Calculated properties

gas-phase oxidative addition Rh(EtCp) + CH3OH → RhH(CH3O)(EtCp) by ωB97X-D3(BJ) => Hirshfeld stockholder charge of the first reactant's rhodium atom 0.23 e, reacting O-H bond distance in reactant 2 0.96 Å, MBO of the reacting O–H bond in reactant 2 0.98, O Hirshfeld charge (reactant 2) -0.26 e